Computed values

According to r²SCAN ΔSCF on r²SCAN+rVV10 geometries, an F atom (bonded to Hf; one of 4 alike) of intact adsorbed HfF4 on SiO$_{2}$ (amorphous, 4.1 surface F per nm²) (surface coverage 0.69 nm⁻²) (remark: its lab check passed, but had no case like this; one small patch, and a learned potential made the glass; the surface is metastable, as it has a lower form) has a binding energy E$_{b}$ of the fluorine 1s level with respect to the vacuum level of the surface without adsorbates (calibrated to one measured line) of 690.99 eV.

At the r²SCAN ΔSCF on r²SCAN+rVV10 geometries level, an F atom (bonded to Mo; F-Mo 1.86 Å) of intact adsorbed MoF6 on OH-terminated β-Ga$_{2}$O$_{3}$(010) with 5.8 terminal and 5.8 bridging hydroxyls per nm² (surface coverage 0.73 nm⁻²) (remark: its lab check passed, but had no case like this; at best metastable, as a reacted form is lower; a bond of the surface opens; less sure, as electrons probably drifted into a level that the hole pulls down) shows a binding energy E$_{b}$ of the fluorine 1s level with respect to the vacuum level of the surface without adsorbates (calibrated to one measured line) of 690.02 eV.

At the HSE06 ΔSCF level, an added F atom (bonded to 1 Si at 1.58 Å; 3.0 Å into the amorphous SiO2 from the interface) at a regular Si-Si bond with added 2 F (charge 0; 1.1 Å into the amorphous SiO2 from the interface) in a stack of SiO$_{2}$/Si(001) stack (remark: atoms' shifts narrowly missed their lab check; one small model of the interface; atoms move off their sites) shows a F 1s BE (vs. Si VBM, calibrated to one measured peak) of 685.87 eV.

According to PBEsol ΔSCF on r²SCAN+rVV10 geometries, an F atom (in F3S; bonded to S; F-S 1.56 Å; one of 2 alike) of reacted SF6 (split into F3S (on N), F (on N) and 2 × F (on Ga)) on clean GaN(10-10) surface (surface coverage 1.01 nm⁻²) (remark: its lab check passed, but had no case like this; other products may be lower; less sure, as electrons probably drifted into a level that the hole pulls down) has a binding energy E$_{b}$ of the fluorine 1s level with respect to the vacuum level of the surface without adsorbates (calibrated to one measured line) of 692.09 eV.

According to HSE06 ΔSCF on r²SCAN+rVV10 geometries, an F atom (in F4W; bonded to W; one of 3 alike) of the adsorbed product of the step WF5* → WF4* + F* (earlier: WF6 dissociates at its bond to F) on clean wz-ZnO(10-10) surface (surface coverage 0.75 nm⁻²) (remark: its lab check passed, but had no case like this; the product may have lower forms; less sure, as electrons probably drifted into a level that the hole pulls down) has a binding energy E$_{b}$ of the fluorine 1s level with respect to the vacuum level of the surface without adsorbates (calibrated to one measured line) of 690.63 eV.

According to r²SCAN ΔSCF on r²SCAN+rVV10 geometries, a surface F atom (bonded to Al; 0.1 Å below the adsorbate-free surface's top heavy atom; F-Al 1.68 Å) beside intact adsorbed HCl on AlN(0001) with 3/4 ML of F (1 ML = one per top-layer Al atom) (surface coverage 1.00 nm⁻²) (remark: its lab check passed, but had no case like this; the slab has an unscreened polarization field; the slab's own field lowers the top's lines by roughly 0.55 eV against the substrate's; at best metastable, as a reacted form is lower; a bond of the surface opens) has a binding energy E$_{b}$ of the fluorine 1s level with respect to the vacuum level of the surface without adsorbates (calibrated to one measured line) of 690.85 eV.

At the r²SCAN ΔSCF level, an added F atom (bonded to 1 Zr at 2.15 Å and 3 Ti at 2.18 to 2.22 Å; 1.1 Å outside the electrode's outer plane that the polarization points towards) at F on O's site (1.1 Å outside the electrode's outer plane that the polarization points towards) in a stack of TiN(111)/orthorhombic Hf$_{0.5}$Zr$_{0.5}$O$_{2}$/TiN(111) stack (remark: atoms' shifts narrowly missed their lab check; one small model of the interface; includes a wider rearrangement of the stack; atoms move off their sites; the stack's own moments are left out; the oxide's binding energies are probably too high) shows a F 1s BE (vs. E$_{F}$, calibrated to one measured line) of 687.03 eV.